Pd6HfNa in P4/mmm / DFT (r2SCAN) / G-modulus: 50 GPa / elastic modulus: 132 GPa
MoCa3O6 in R-3c / hybrid DFT (HSE06) / calculated band gap: 3.78 eV
Mo10Nb4P7S14 in P-6 / r2SCAN+rVV10 / magnetic moment per atom: 0.00 μB per atom
Bi12Se19 in C2/m, (110) face / r2SCAN+rVV10 (remark: perhaps lowered by a distortion) / surface formation energy: 0.40 J m-2
La5O6 in C2/m / DFT (r2SCAN) / atomic volume: 18.3 Å³ per atom
Al2Si2Te7 in C2 / DFT (r2SCAN) / r2SCAN high-frequency relative permittivity: 7.63
Sn3CrGe12Te16 in R3m / DFT (r2SCAN) / formation energy per atom: -0.07 eV/atom
KTlGaAlSe4 in P-42c / hybrid DFT (HSE06) / calculated minimum direct band gap: 2.31 eV / D_calc: 5.08 g/cm³
Ba7Hf4O13(O2)2 in C2/c / hybrid DFT (HSE06) / calculated band gap: 4.81 eV
ZnBa2O2F2 in Cmce / DFT (r2SCAN) / formation energy per atom: -3.02 eV/atom
ScSbO3 in R-3 / DFT (r2SCAN) / r2SCAN high-frequency relative permittivity: 3.76
Sn6Ag9Pt2Li7 in Pmm2 / DFT (r2SCAN) / atomic volume: 17.5 Å³ per atom
ThSc8CsGe2N6 in Pmmn / DFT (r2SCAN) / formation energy per atom: -1.58 eV/atom
Sc3B5Bi in P-3m1, (0001) face / DFT (r2SCAN) / work function Φ: 4.35 eV
MoWSe4 in Pm, neutral V_Se defect, Se-rich limit / HSE06+D3 / formation enthalpy: 3.35 eV
Rh3RuMg8Ca3 in I4/mmm, neutral V_Rh defect, Rh-rich limit / DFT (r2SCAN) / formation enthalpy: 0.38 eV
Ta2Hf in C2/m / DFT (r2SCAN) / D_calc: 15.47 g/cm³ / formation energy with respect to competing phases: 106 meV atom⁻¹ / cohesive energy per atom: 7.33 eV/atom / DOS at the Fermi level: 1.15 per eV per atom
Be2RuTa in Fm-3m / DFT (r2SCAN) / magnetic moment per atom: 0.00 μB per atom
BiKO3 in Fd-3m / hybrid DFT (HSE06) / calculated band gap: 1.09 eV; vs measured: BiKO3 (phase not stated): band gap 2.04 eV
CdTi4As6O24 in P-1 / DFT (r2SCAN) / D_calc: 3.95 g/cm³ / formation energy with respect to competing phases: 17 meV atom⁻¹ / cohesive energy per atom: 5.00 eV/atom
Zr2HfS in P42/n, (110) face / DFT (r2SCAN) / surface formation energy: 1.62 J m-2
SnY6S4 in Cmcm / DFT (r2SCAN) / D_calc: 5.00 g/cm³ / formation energy with respect to competing phases: 11 meV atom⁻¹ / cohesive energy per atom: 5.47 eV/atom / DOS at the Fermi level: 0.41 per eV per atom
Mn3Bi2YO11 in Pn-3 / hybrid DFT (HSE06) (remark: the magnetic order is undecided) / maximum local magnetic moment: 2.61 Bohr magnetons / net magnetization: 0.51 T / energy by which FM order is favored over the best competing order: 49 meV per magnetic atom
U3PaMnN8 in I4mm / hybrid DFT (HSE06) / calculated band gap: 0.30 eV